DFT (r2SCAN) run on CrNiIr in P21/m finished: K0 = 218 GPa
DFT (r2SCAN) run on Ba2Zn4InGa3 in P-4m2 finished: formation enthalpy = -0.4 eV per atom
DFT (r2SCAN) run on Co3Cu2Ga8 in Cmmm finished: plasma frequency ωp = 4.73 eV, rms Fermi velocity ⟨v_F²⟩^(1/2) = 6.00 ×10⁵ m/s, ρ0λ product = 13.9 ×10⁻¹⁶ Ω m², lowest plasma frequency ωp = 4.39 eV, largest intraband plasma frequency = 5.12 eV, electrical resistivity times electron mean free path (ρ·λ) for transport along the best axis = 11.9 ×10⁻¹⁶ Ω m²
DFT (r2SCAN) run on SrGa2(P2O7)2 in P-1 finished: elastic stiffness C11 = 179 GPa, elastic stiffness C12 = 54.5 GPa, elastic stiffness C13 = 51.9 GPa, elastic stiffness C22 = 208 GPa, elastic stiffness C23 = 54.5 GPa, elastic stiffness C33 = 132 GPa
DFT (r2SCAN) run on Sr5Au2In in I4/mcm finished: optical reflectivity R at 450 nm = 63 %, optical reflectivity R at 550 nm = 64 %, optical reflectivity R at 633 nm = 59 %, optical reflectivity R at 650 nm = 60 %
DFT (r2SCAN) run on NiCu5Ga2 in P4/mmm finished: energy width ΔE of the hyperbolic window = 0.00 eV, avg. Im ε_inter for λ from 800 to 2500 nm = 16
DFT (r2SCAN) run on TaV4Ru5 in P4/mmm finished: plasma frequency ωp = 4.19 eV, rms Fermi velocity ⟨v_F²⟩^(1/2) = 3.20 ×10⁵ m/s, ρ0λ product = 10.4 ×10⁻¹⁶ Ω m², lowest plasma frequency ωp = 2.51 eV, largest intraband plasma frequency = 4.81 eV, electrical resistivity times electron mean free path (ρ·λ) for transport along the best axis = 7.99 ×10⁻¹⁶ Ω m²
DFT (r2SCAN) run on Y2PtAu3Ga4 in P-4m2 finished: optical reflectivity R at 450 nm = 44 %, optical reflectivity R at 550 nm = 56 %, optical reflectivity R at 633 nm = 62 %, optical reflectivity R at 650 nm = 62 %
DFT (r2SCAN) run on Sc5Ru4Pt in P4/mmm finished: N(EF) including spin-orbit coupling = 0.51 per eV per atom, cohesive energy including spin-orbit coupling = 5.71 eV per atom
r2SCAN+rVV10 run on Cs2ZnI4 in Pnma finished: electron effective mass = 0.68 m0
r2SCAN+rVV10 run on C6H9NO3 in Pca21 finished: c-axis hole effective mass = 3.3 m0, a-axis hole effective mass = 5.3 m0, m*h,b = 6.5 m0
DFT (r2SCAN) run on VPdPt2 in I4/mmm finished: plasma frequency ωp = 4.61 eV, rms Fermi velocity ⟨v_F²⟩^(1/2) = 4.27 ×10⁵ m/s, ρ0λ product = 10.5 ×10⁻¹⁶ Ω m², lowest plasma frequency ωp = 3.41 eV, largest intraband plasma frequency = 5.10 eV, electrical resistivity times electron mean free path (ρ·λ) for transport along the best axis = 8.49 ×10⁻¹⁶ Ω m²